At the RPBE on rescaled rev-vdW-DF2 geometries level, substitutional Zn at the Ti site 4.0 Å below the Al-terminated Al3Ti(110) surface (remark: the same calculation in rev-vdW-DF2 missed its lab check on pure metals) shows a formation energy of substitutional Zn on the Ti site (referenced to the elemental solids) of 1.67 eV.
At the rev-vdW-DF2 level, W in place of one Al atom in the top plane of the Al/Sc-terminated Al3Sc(111) surface (remark: this method missed its lab check on pure metals) shows a formation energy of substitutional W on the Al site (referenced to the elemental solids) of 2.35 eV and a segregation energy relative to the equivalent site 4.9 Å below the surface (negative if this site is favored) of 0.86 eV.